DFT results

InGaZnO4 with an amorphous structure, In atom (neighbours O at 2.05, 2.11, 2.15, 2.17 and 2.20 Å; nearest metal Zn at 3.01 Å; 2.26 Å from the defect) at an O vacancy (charge +2; the missing O was bonded to 2 In, 1 Ga and 1 Zn; nearest metals In at 2.3 Å, In at 2.3 Å, Zn at 2.5 Å, Ga at 2.9 Å and Ga at 3.2 Å); HSE06 on r2SCAN geometries (remark: such values missed their lab check, which had only other elements; a learned potential made the glass); nuclear quadrupole interaction constant C_Q(¹¹⁵In) 345 MHz; quadrupolar asymmetry parameter η_Q 0.60